First-principles data

Formula  Theory  Remark  Hopping barrier on the upper terrace [eV]  Hopping barrier along the step's foot [eV]  Barrier for descending the step by a hop, from its upper edge [eV]  Ehrlich-Schwoebel barrier by a hop (descent saddle less terrace saddle) [eV]  Barrier for descending the step by exchange, from its upper edge [eV]  Ehrlich-Schwoebel barrier by exchange (descent saddle less terrace saddle) [eV]
a single Ru adatom at a close-packed step of Ir(100)  r2SCAN+rVV10  this method missed its lab check on barriers; functionals disagree on its spin  1.154  0.935  1.491  0.414  1.320  0.243